{"compound": "Mg4SO3", "space_group": "Pm-3m", "method": "revTPSS", "remark": "doubtful: the cell and its end members may not have kept one structure", "formation energy referenced to the Fm-3m phases of MgO and MgS [meV per atom]": 339.6}